Simulation summary

At the PBE+D3(BJ) level, Mg3Al2N4 (C2/c) (-2.25% biaxial strain in the (010) plane) shows a computed minimum direct band gap of 2.963 eV.

According to optB88-vdW, BiMgMn$_2$Sb (P3m1) has a magnetic moment per atom of 0.05 μB/atom.